Crystal; Symmetry; Theory; Result
CdIn₄P₄S; R3m; r²SCAN+rVV10 shifted to the HSE06 gap; "refractive index at 589 nm (across c) 3.24; refractive index at 589 nm (along c) 3.23"
Nb₂SeS₃; P3m1; r²SCAN+rVV10; "shear modulus 30.1 GPa; Young's modulus 75.3 GPa; Poisson ratio 0.25; density 4.94 g/cm³; hydrostatic bulk modulus 37.3 GPa; universal anisotropy index 4.1"
CuNi₂Fe₃(PO₄)₆; R3; r²SCAN+U; "field gradient Vzz (Cu) 1.37 ×10²¹ V/m²; field gradient's asymmetry (Cu) 0.00; quadrupole coupling size (Cu) 7.27 MHz; highest NQR line (Cu) 3.63 MHz"
FeInO3; R-3; r²SCAN+U; magnetic moment 0.00 μB/atom
Ca₃F₇ (calcium fluoride); C2/m; DFT (r2SCAN); "energy above hull 70 meV/atom; cohesive energy 5.00 eV/atom; density 3.30 g/cm³"
C8H6Br2I3S6; Cmcm; r²SCAN+rVV10; "electrons per atom (filled shells, C 2p) 3.0; electrons per atom (filled shells, H 1s) 0.6; band centre from the Fermi level (filled shells, H 1s) -6.69 eV; electrons per atom (filled shells, S 3p) 3.8; band centre from the Fermi level (filled shells, S 3p) -5.31 eV; electrons per atom (filled shells, I 5p) 5.2"
Ba-Ir-Pd-In compound BaIrPdIn₂; P4/nmm; DFT (r2SCAN); "electrons per atom (filled shells, In 5s) 1.3; band centre from the Fermi level (filled shells, In 5s) -5.71 eV; electrons per atom (filled shells, In 5p) 2.1; band centre from the Fermi level (filled shells, In 5p) -2.79 eV"
WMoSe₃S; P3m1; r²SCAN+rVV10; formation energy -0.73 eV/atom
Na₄In₃AlS₈ (sodium indium aluminum sulfide); R-3m; DFT (r2SCAN); "quadrupole coupling size (Al) 0.646 MHz; highest NQR line (Al) 0.194 MHz"
K₂PtI₂Br₄; I4/mmm; r²SCAN+rVV10; "electrons per atom (filled shells, K 3p) 6.0; band centre from the valence band top (filled shells, K 3p) -12.87 eV; electrons per atom (filled shells, Pt 5d) 8.4; band centre from the valence band top (filled shells, Pt 5d) -3.64 eV; electrons per atom (filled shells, I 5p) 5.3; band centre from the valence band top (filled shells, I 5p) -1.51 eV"
ZnAl₂Te₂Se₂; P1; r²SCAN+rVV10; theoretical least direct gap with spin-orbit coupling 2.24 eV
Hf-Al compound Hf₈Al; I4/mmm; DFT (r2SCAN); "interband ε2 (3 eV) 12; interband ε2 (5 eV) 9.5"
Ca₃Ni₂Cu₂P₄ (calcium nickel copper phosphide); P-3m1; DFT (r2SCAN); "mean Bader charge (Ca) 1.42 e; mean Bader charge (Ni) 0.12 e; mean Bader charge (Cu) -0.12 e; mean Bader charge (P) -1.06 e"
Tl₃YAc₂Te₆ (thallium yttrium actinium telluride); C2/m; r²SCAN+rVV10; "mean Bader basin volume (Tl) 33.2 Å³; mean Bader basin volume (Y) 17.1 Å³; mean Bader basin volume (Ac) 27.5 Å³; mean Bader basin volume (Te) 47.1 Å³"
CuSeO₃ (copper selenite); P-1; r²SCAN+U; Curie Weiss temperature -42 K
Cu-Ag-Ga compound CuAg₈Ga₂; C2/m; DFT (r2SCAN); "nearest neighbours (Ag–Ga) 2.74 Å; nearest neighbours (Cu–Ag) 2.76 Å"